Calculated properties

HSE06 hybrid DFT predicts that Ca5V3O13 [P1] has a calculated energy band gap of 3.60 eV. r2SCAN+rVV10 gives La1 O14 Sn4 Sr5 [Cm] a calculated energy band gap of 0.00 eV. HSE06 hybrid DFT gives LiLaO2 [P21/c] a calculated energy band gap of 5.19 eV. HSE06 hybrid DFT gives Li7O2Cl3 [I4/mmm] a calculated energy band gap of 6.66 eV. HSE06 hybrid DFT gives Cu2 Rh1 Si1 Te4 [I4̄2m] a calculated energy band gap of 0.30 eV. r2SCAN meta-GGA predicts that Cu1 La1 O1 Te1 [P2₁/m] has a calculated energy band gap of 1.51 eV. Experiment gives Cu1 La1 O1 Te1 (P4/nmm) a band gap of 2.4 eV (indirect). r2SCAN meta-GGA gives Ba1 S3 Th1 [Pnma] a calculated energy band gap of 2.43 eV. HSE06 hybrid DFT predicts that Cd1 Li1 Na1 Te2 [Cmc2₁] has a calculated energy band gap of 2.13 eV. r2SCAN+U predicts that Al1 O4 W1 [C2/m] has a calculated energy band gap of 2.08 eV. HSE06 hybrid DFT gives kyanite (Al₂SiO₅) a calculated energy band gap of 7.76 eV. Experimentally, it has a band gap of 9.4 eV (kyanite, 300 K, normal-incidence specular reflectance). r2SCAN meta-GGA gives Lu5 Si4 [Pnma] a calculated energy band gap of 0.00 eV. HSE06+D3 gives Ag1 Al2 Cu1 Te4 [I4̄] a calculated energy band gap of 2.33 eV.